{"compound": "Al4PAs3", "space_group": "R3m", "system": "Sn substituting for Al (site 1 of 4), under +3% of biaxial strain in the (0001) plane ({111} on the underlying cubic axes), 1 in 16", "method": "DFT-PBEsol", "lattice constant a [Å]": 4.097, "lattice constant c [Å]": 38.45, "mean distance from the doped site to its 4 nearest neighbours [Å]": 2.620, "change in volume per atom [%]": 0.173}